DFT results

compound; case; method; remark; log10 of the uptake selectivity for Mo(110) over Ta2O5 (ratio of rates) at 150 °C; log10 of the uptake selectivity for Mo(110) over Ta2O5 (ratio of rates) at 250 °C; log10 of the uptake selectivity for Mo(110) over Ta2O5 (ratio of rates) at 350 °C
bare Mo(110) vs. a-Ta2O5 (4.7 OH/nm²); initial uptake of tetrakis(dimethylamido)molybdenum with no inhibitor, precursor at 10 Pa; transition-state theory on r2SCAN+rVV10 (no better than guessing on published processes); "this method missed its lab check on sticking probabilities; first steps on ideal surfaces, not a film's selectivity; one patch of a glass that a learned potential made; the slab has a lower form; this approach missed its lab check on selectivity; uptake on Mo(110) may be too high"; 0.0; 0.1; 0.6